First-principles data

NbCoAs [Pnma], dilute-limit Ni incorporation by r²SCAN (remark: it replaces Co) => heat of solution at saturation 0.04 eV, change of volume 0.7 Å³ per solute atom, solute moment 0.2 μB
YCuZnAs2 [P3m1], (10-12) surface, ending in As over Zn, from the bulk band edges by HSE => electron affinity 3.84 eV
Sr2Cu3 [P-3m1] by r²SCAN+rVV10 => nearest neighbours (Cu–Cu) 2.45 Å, nearest neighbours (Sr–Cu) 2.93 Å
CaPt3P(100) surface [P4/nmm], terminated by half a plane of CaPtP, with 2 Pt beneath by r²SCAN => outer atoms move out from slab middle (P) -0.05 Å, outer atoms move out from slab middle (Ca) -0.12 Å, outer atoms move out from slab middle (Pt) -0.04 Å
Lu3AlO6 [Cmc21], lutetium interstitial by r²SCAN with HSE06 band edges => transition level above valence band (+3/+1) 3.99 eV, transition level below conduction band (+3/+1) 1.80 eV, transition level above valence band (+1/0) 5.32 eV, transition level below conduction band (+1/0) 0.47 eV, transition level above valence band (0/-2) 5.50 eV, transition level below conduction band (0/-2) 0.29 eV
Cs4TlSbCl12 [I41/amd], (101) surface, ending in half a plane of Cs2Cl2 over TlCl4 by r²SCAN+rVV10 => outer atoms move out from slab middle (Cl) 0.06 Å, outer atoms move out from slab middle (Cs) -0.19 Å
BaPd2S4 [P21/m], hydrogen interstitial by DD-RSH-CAM => transition level above valence band (+1/-1) 1.50 eV, transition level below conduction band (+1/-1) 0.55 eV
CsSmZnTe3 [Cmcm], (011) surface, ending in Zn over 2 Te, from the bulk band edges by HSE (remark: 4f levels left out) => ionization potential 5.20 eV